Calculated properties

gallium(III) nitride, substitutional Be on the Ga site next to substitutional Mn on the Ga site, charge +1, Cs symmetry, local vibrational mode: the 2nd highest of 3 found about its light atoms, in a phonon gap / r2SCAN meta-GGA / share of the mode's kinetic energy (on the defect's Be): 0.25 / share of the mode's kinetic energy (on an N 1.74 Å from the defect's Be, the higher in share of 2 such): 0.24 / share of the mode's kinetic energy (on an N 1.75 Å from the defect's Be): 0.24 / share of the mode's kinetic energy (on a nearby N): 0.03 / share of the mode's kinetic energy (on an N 1.74 Å from the defect's Be, the lower in share of 2 such): 0.02 / angle of the motion from the c axis (for the defect's Be): 90 degrees